According to r²SCAN, Li2AuGe (space group F-43m) has an Au 5d electron count per atom (filled states) of 9.7, a centroid of the occupied Au 5d PDOS (E_F = 0) of -5.03 eV, a Ge 4s electron count per atom (filled states) of 1.6, a centroid of the occupied Ge 4s PDOS (E_F = 0) of -8.68 eV, a Ge 4p electron count per atom (filled states) of 3.6 and a centroid of the occupied Ge 4p PDOS (E_F = 0) of -2.93 eV.
According to r2SCAN+rVV10, C4H7O2N (space group P21) has a N 2p electron count per atom (filled states) of 3.5 and a DOS-weighted average of E − E_VBM over occupied N 2p states of -6.07 eV.
According to r2SCAN+rVV10, CsGeClF2 (space group P21/m) has a Cs 5p electron count per atom (filled states) of 6.0, a DOS-weighted average of E − E_VBM over occupied Cs 5p states of -6.77 eV, a Ge 4s electron count per atom (filled states) of 1.6, a DOS-weighted average of E − E_VBM over occupied Ge 4s states of -4.66 eV, a Ge 4p electron count per atom (filled states) of 1.2 and a DOS-weighted average of E − E_VBM over occupied Ge 4p states of -3.23 eV.
According to r²SCAN, AlHf4N2S (space group P-6m2) has an Al 3p electron count per atom (filled states) of 2.2, a centroid of the occupied Al 3p PDOS (E_F = 0) of -2.87 eV, a Hf 5d electron count per atom (filled states) of 2.8, a centroid of the occupied Hf 5d PDOS (E_F = 0) of -3.64 eV, a N 2p electron count per atom (filled states) of 4.0 and a centroid of the occupied N 2p PDOS (E_F = 0) of -6.13 eV.